Calculated properties

Pb₆SSe₃Te₂ (Pm)
functional: PBE
remark: doubtful
hole mass (harmonic mean over directions): 0.102 m_e

Al₃CrO₆ (R3)
functional: SCAN
remark: doubtful
hole mass (harmonic mean over directions): 4.828 m_e

InSc₂YN₄ (P4/mmm)
functional: PBEsol
remark: doubtful
hole mass (harmonic mean over directions): 0.550 m_e

AlGa₂N₃ (P3m1), uniaxial strain ∥ [112̄0]: -1.5%
functional: LDA
hole mass (harmonic mean over directions): 0.505 m_e
energy relative to the unstrained cell: 2.434 meV/atom
uniaxial stress, positive in tension: -4.716 GPa

titania (TiO₂) (P3₁21)
functional: PBE
remark: doubtful
hole mass (harmonic mean over directions): 1.659 m_e
expt.: TiO2 (anatase, I41/amd): hole mass 0.8 m_e

NiPt₃Hf₄Ge₄ (R3m), in the unit cell of Ti₄Pt₃NiGe₄
functional: LDA
hole mass (harmonic mean over directions): 0.495 m_e

InSc₅N₆ (C2/m), ε_biax = +1.6% in the (001) plane
functional: PBE
hole mass (harmonic mean over directions): 0.533 m_e
energy relative to the unstrained cell: 6.569 meV/atom
mean in-plane stress, positive in tension: 5.536 GPa

RbCl (Pm-3m), -0.5% biaxial strain in the (110) plane
functional: PBE
remark: doubtful
hole mass (harmonic mean over directions): 1.428 m_e

strontium selenide (SrSe) (Fm3̄m), under +3.6% shear between [001] and [110]
functional: r2SCAN
hole mass (harmonic mean over directions): 0.496 m_e
energy relative to the unstrained cell: 2.964 meV/atom
shear stress: 0.831 GPa

ordered Cd₀.₂₅Hg₀.₂₅Zn₀.₅S (P3m1)
functional: PBEsol
hole mass (harmonic mean over directions): 0.405 m_e

Ta₂BaLi₂O₇ (I4/mmm), uniaxial strain ∥ [110]: -1.5%
functional: SCAN
hole mass (harmonic mean over directions): 1.415 m_e

KLiH2S2 (P-4m2)
functional: BLYP
remark: doubtful
hole mass (harmonic mean over directions): 1.198 m_e